Computed values

Crystal, Functional, Remark, Result
"isolated Cr atom on suspended defect-free single-layer h-BN, strained 6% biaxially in tension", RPBE on r²SCAN+rVV10 geometries, not checked against measurements; assumes that the spin changes freely, barrier to cross the sheet from its landing position 4.18 eV
one Zr atom on suspended single-layer h-BN with a double vacancy, r²SCAN+rVV10, not checked against measurements; an electronic state is unsure; leaving the opening costs more, barrier to cross the sheet from its landing position 1.37 eV
single W atom on freestanding 1T-HfSe2 monolayer with one Se vacancy in the top Se layer, rev-vdW-DF2 on r²SCAN+rVV10 geometries, not checked against measurements; may not be converged; a trap on the path costs more to leave; assumes that the spin changes freely, "top-to-bottom penetration barrier (E_b) from the as-landed adsorbed state 1.23 eV; penetration barrier from below, relative to the landing site 1.58 eV"
single Li atom on unsupported 1H-phase TaS2 monolayer with one substitutional O at an upper-face S site, rev-vdW-DF2, not checked against measurements, "top-to-bottom penetration barrier (E_b) from the as-landed adsorbed state 3.92 eV; penetration barrier from below, relative to the landing site 3.81 eV"
free-standing h-BN monolayer with one B vacancy and one Cl atom on its surface, r²SCAN+rVV10, r2SCAN+rVV10 missed the one such barrier measured, E_a for sheet penetration from the landing site 2.37 eV; relative energy ΔE at the permeation TS (vs. free atom) -0.02 eV; energy relative to ½ Cl2 (at the transition state for passing through) 1.26 eV; energy relative to an adatom on the pristine sheet (at the transition state for passing through) 0.61 eV
single Ga atom on freestanding 1T-SnS2 monolayer with one S vacancy in the top S layer, HSE06+rVV10 on r²SCAN+rVV10 geometries, "not checked against measurements; from below, a trap on the path costs more to leave", "top-to-bottom penetration barrier (E_b) from the as-landed adsorbed state 0.91 eV; penetration barrier from below, relative to the landing site 1.09 eV"
single Ti adatom on free-standing pristine monolayer 1H-MoS2 under 4% biaxial tensile strain, HSE06+rVV10 on r²SCAN+rVV10 geometries, not checked against measurements; may not be converged; assumes that the spin changes freely, barrier to cross the sheet from its landing position 0.76 eV
one Rh atom on free-standing pristine monolayer h-BN, HSE06+rVV10 on r²SCAN+rVV10 geometries, not checked against measurements, barrier to cross the sheet from its landing position 6.37 eV
"one Ag atom on free-standing monolayer 1T-HfSe2 with two Se vacancies, one in each face and as close as they can be", rev-vdW-DF2 on r²SCAN+rVV10 geometries, not checked against measurements; the empty opening is metastable; leaving the opening costs more, barrier to cross the sheet from its landing position 1.00 eV
"isolated Ru atom on suspended defect-free single-layer h-BN, strained 4% biaxially in tension", r²SCAN+rVV10, not checked against measurements, barrier to cross the sheet from its landing position 4.48 eV
Sr adatom on free-standing graphene with a divacancy having 4 edge C atoms substituted by N, r²SCAN+rVV10, not checked against measurements; leaving the opening costs more, barrier to cross the sheet from its landing position 3.80 eV
"single Ta atom on defective monolayer h-BN (free-standing, 4-atom vacancy: one B and its three first neighbours)", r²SCAN+rVV10, not checked against measurements; leaving the opening costs more, barrier to cross the sheet from its landing position 0.02 eV